First-principles data

When ordered Sr<sub>0.75</sub>Ca<sub>0.25</sub>Br<sub>2</sub> [I4/mmm, #139] (+3% axial strain in the [001] direction) is calculated with hybrid DFT (HSE06), the mean transverse normal strain is -0.492 %. When Ru4Al3In9 [P1] is calculated with DFT (r2SCAN), the mean interatomic distance between aluminum and its 2 nearest neighbouring atoms is 2.559 angstrom. When strontium orthosilicate [I4/mmm, #139] is calculated with LAK, the electron effective mass is 0.55 m₀. We ran hybrid DFT (HSE06) on D019 Fe<sub>3</sub>Ga (biaxial ε<sub>∥</sub> = -1.6%, (10-10) plane) and found that its net spin moment is 2.17 μB/atom.